Relaxed structures from a DFT study of the step GaCl3(g) → GaCl2* + Cl* (at two bonded surface atoms (bare Si and bare Si)) on otherwise H-covered Si(110)

They can include metastable forms, forms that only their symmetry keeps from distorting, and reference structures, such as a clean host or a free molecule. Many lattices were held, and may come from another functional. Learned potentials proposed many of the starting structures, and made any amorphous part.

A slab (3 Cl, 1 Ga, 22 H and 60 Si atoms), relaxed in r2SCAN+rVV10 with the first 24 atoms held:
86
Lattice="11.5311 0 0 0 10.8716 0 0 0 22" pbc="T T F"
H 0 0.499 4.75
H 3.844 0.499 4.75
H 7.687 0.499 4.75
H 1.922 3.578 4.75
H 5.766 3.578 4.75
H 9.609 3.578 4.75
H 0 5.934 4.75
H 3.844 5.934 4.75
H 7.687 5.934 4.75
H 1.922 9.014 4.75
H 5.766 9.014 4.75
H 9.609 9.014 4.75
Si 0 1.359 5.967
Si 3.844 1.359 5.967
Si 7.687 1.359 5.967
Si 1.922 2.718 5.967
Si 5.766 2.718 5.967
Si 9.609 2.718 5.967
Si 0 6.795 5.967
Si 3.844 6.795 5.967
Si 7.687 6.795 5.967
Si 1.922 8.154 5.967
Si 5.766 8.154 5.967
Si 9.609 8.154 5.967
Si 3.844 0.001 7.884
Si 7.686 0 7.876
Si 1.924 4.077 7.878
Si 5.764 4.076 7.881
Si 9.608 4.079 7.876
Si 0.001 5.432 7.877
Si 3.844 5.434 7.879
Si 7.687 5.434 7.878
Si 1.923 9.514 7.877
Si 5.765 9.514 7.877
Si 9.609 9.515 7.876
Si 0 10.87 7.875
Si -0.001 1.365 9.784
Si 3.843 1.359 9.811
Si 7.688 1.362 9.79
Si 1.921 2.72 9.797
Si 5.766 2.718 9.804
Si 9.609 2.722 9.794
Si 3.843 6.79 9.799
Si 7.689 6.794 9.795
Si 11.529 6.793 9.791
Si 1.921 8.148 9.788
Si 5.765 8.148 9.789
Si 9.611 8.152 9.789
Si 11.527 0.014 11.7
Si 1.914 4.082 11.712
Si 5.771 4.095 11.718
Si 9.611 4.08 11.713
Si 3.836 5.438 11.726
Si 7.698 5.445 11.723
Si 11.529 5.447 11.717
Si 1.903 9.51 11.701
Si 5.775 9.493 11.712
Si 9.617 9.515 11.7
Si 3.842 10.833 11.714
Si 7.69 10.862 11.695
Si 7.706 1.341 13.611
Si 3.831 1.365 13.599
Si 11.524 1.363 13.62
Si 1.91 2.714 13.618
Si 5.776 2.664 13.583
Si 9.608 2.712 13.62
Si 3.832 6.815 13.628
Si 7.707 6.813 13.632
Si 11.528 6.818 13.629
Si 5.771 8.13 13.623
Si 1.918 8.16 13.613
Si 9.614 8.168 13.619
H 7.687 0.477 14.826
H 11.508 0.471 14.813
H 1.941 3.573 14.838
H 9.597 3.577 14.836
H 11.529 5.945 14.84
H 7.743 5.952 14.848
H 5.769 9.022 14.818
H 9.615 9.049 14.825
H 1.929 9.052 14.818
H 3.789 5.964 14.851
Cl 5.726 3.751 15.367
Ga 3.847 0.507 15.823
Cl 2.067 0.611 17.02
Cl 5.534 10.809 17.012

A slab (3 Cl, 1 Ga, 22 H and 60 Si atoms), relaxed in rev-vdW-DF2 with the first 24 atoms held:
86
Lattice="11.5311 0 0 0 10.8716 0 0 0 22" pbc="T T F"
H 0 0.499 4.75
H 3.844 0.499 4.75
H 7.687 0.499 4.75
H 1.922 3.578 4.75
H 5.766 3.578 4.75
H 9.609 3.578 4.75
H 0 5.934 4.75
H 3.844 5.934 4.75
H 7.687 5.934 4.75
H 1.922 9.014 4.75
H 5.766 9.014 4.75
H 9.609 9.014 4.75
Si 0 1.359 5.967
Si 3.844 1.359 5.967
Si 7.687 1.359 5.967
Si 1.922 2.718 5.967
Si 5.766 2.718 5.967
Si 9.609 2.718 5.967
Si 0 6.795 5.967
Si 3.844 6.795 5.967
Si 7.687 6.795 5.967
Si 1.922 8.154 5.967
Si 5.766 8.154 5.967
Si 9.609 8.154 5.967
Si 0 0.002 7.889
Si 3.845 0.006 7.899
Si 7.686 0.003 7.89
Si 1.925 4.074 7.891
Si 5.764 4.074 7.895
Si 9.608 4.076 7.89
Si 0.001 5.435 7.891
Si 3.844 5.439 7.893
Si 7.686 5.438 7.893
Si 1.923 9.511 7.891
Si 5.765 9.511 7.892
Si 9.609 9.512 7.89
Si -0.001 1.363 9.81
Si 3.844 1.358 9.84
Si 7.688 1.359 9.818
Si 1.921 2.722 9.823
Si 5.767 2.722 9.832
Si 9.61 2.725 9.82
Si 3.844 6.788 9.827
Si 7.689 6.792 9.823
Si 11.529 6.791 9.817
Si 1.92 8.151 9.815
Si 5.765 8.151 9.816
Si 9.611 8.155 9.815
Si 11.527 0.021 11.74
Si 1.912 4.08 11.749
Si 1.902 9.507 11.741
Si 9.619 9.512 11.74
Si 7.691 10.866 11.737
Si 5.771 4.095 11.758
Si 9.611 4.077 11.752
Si 3.835 5.442 11.767
Si 7.7 5.451 11.764
Si 11.527 5.453 11.758
Si 5.777 9.49 11.754
Si 3.843 10.835 11.754
Si 5.779 2.665 13.636
Si 7.71 1.336 13.672
Si 3.827 1.367 13.653
Si 11.522 1.361 13.678
Si 1.907 2.724 13.675
Si 9.608 2.721 13.679
Si 3.831 6.811 13.686
Si 7.711 6.81 13.691
Si 11.528 6.815 13.687
Si 5.772 8.132 13.68
Si 1.918 8.165 13.67
Si 9.616 8.177 13.678
H 11.506 0.45 14.872
H 7.691 0.454 14.889
H 1.938 3.603 14.896
H 9.599 3.606 14.896
H 3.783 5.941 14.909
H 7.75 5.928 14.906
H 11.53 5.92 14.899
H 5.771 9.042 14.877
H 1.929 9.074 14.875
H 9.617 9.078 14.884
Cl 5.728 3.773 15.429
Ga 3.83 0.476 15.885
Cl 2.033 0.585 17.091
Cl 5.53 10.768 17.086

A slab (3 Cl, 1 Ga, 22 H and 60 Si atoms), relaxed in PBEsol with the first 24 atoms held:
86
Lattice="11.5311 0 0 0 10.8716 0 0 0 22" pbc="T T F"
H 0 0.499 4.75
H 3.844 0.499 4.75
H 7.687 0.499 4.75
H 1.922 3.578 4.75
H 5.766 3.578 4.75
H 9.609 3.578 4.75
H 0 5.934 4.75
H 3.844 5.934 4.75
H 7.687 5.934 4.75
H 1.922 9.014 4.75
H 5.766 9.014 4.75
H 9.609 9.014 4.75
Si 0 1.359 5.967
Si 3.844 1.359 5.967
Si 7.687 1.359 5.967
Si 1.922 2.718 5.967
Si 5.766 2.718 5.967
Si 9.609 2.718 5.967
Si 0 6.795 5.967
Si 3.844 6.795 5.967
Si 7.687 6.795 5.967
Si 1.922 8.154 5.967
Si 5.766 8.154 5.967
Si 9.609 8.154 5.967
Si 0 -0.001 7.876
Si 3.844 0.002 7.885
Si 7.687 0.001 7.877
Si 1.924 4.076 7.878
Si 5.764 4.076 7.882
Si 9.608 4.078 7.877
Si 0.001 5.432 7.877
Si 3.844 5.435 7.879
Si 7.687 5.434 7.879
Si 1.923 9.514 7.878
Si 5.765 9.514 7.878
Si 9.609 9.515 7.876
Si 3.843 1.36 9.813
Si 7.689 1.362 9.793
Si 11.53 1.365 9.787
Si 1.921 2.72 9.798
Si 5.766 2.718 9.805
Si 9.61 2.723 9.796
Si 3.844 6.791 9.799
Si 7.689 6.794 9.796
Si 11.529 6.794 9.792
Si 1.921 8.148 9.789
Si 5.765 8.149 9.79
Si 9.61 8.153 9.79
Si 11.527 0.015 11.705
Si 1.914 4.084 11.712
Si 5.771 4.097 11.718
Si 9.612 4.08 11.716
Si 3.836 5.44 11.726
Si 7.698 5.447 11.725
Si 11.529 5.45 11.72
Si 1.902 9.508 11.704
Si 5.776 9.493 11.716
Si 9.616 9.515 11.704
Si 3.843 10.831 11.714
Si 7.689 10.864 11.7
Si 7.706 1.343 13.618
Si 3.829 1.368 13.598
Si 11.524 1.363 13.626
Si 1.908 2.717 13.62
Si 5.776 2.668 13.585
Si 9.609 2.713 13.624
Si 3.835 6.814 13.63
Si 7.705 6.812 13.636
Si 11.529 6.819 13.632
Si 5.771 8.132 13.628
Si 1.921 8.16 13.618
Si 9.614 8.167 13.623
H 7.677 0.473 14.848
H 11.519 0.47 14.837
H 5.766 9.034 14.837
H 1.933 9.065 14.832
H 9.616 9.058 14.839
H 1.94 3.583 14.851
H 9.6 3.588 14.85
H -0.001 5.935 14.854
H 3.8 5.946 14.859
H 7.734 5.935 14.859
Cl 5.721 3.768 15.366
Ga 3.837 0.485 15.813
Cl 2.059 0.586 17.014
Cl 5.518 10.747 16.992
